Calculated properties

crystal; symmetry; case; theory; remark; result
4H-SiC; P63mc; Co_Si, at the h site of Si, total magnetic moment 0 μ_B for q = +1 and 1 μ_B for q = 0; HISS; such values missed their lab check; "emission bandwidth at 0 K for electron capture by a center of charge +1 0.37 eV; photoluminescence linewidth at 0 K for recombination of a valence-band hole with the defect in charge state 0 0.36 eV"
sinoite (Si2N2O); -; Zn_Si, N↑ − N↓ equivalent to 1 μB at q = -1 and 0 μB at q = -2; DD-r²SCAN; such values missed their lab check; "emission bandwidth at 0 K for electron capture by a center of charge -1 0.67 eV; photoluminescence linewidth at 0 K for recombination of a valence-band hole with the defect in charge state -2 0.61 eV"